La2Y2O (space group P4/mmm) / r2SCAN, from the optical spectrum / plasma frequency of the conduction electrons: 3.81 eV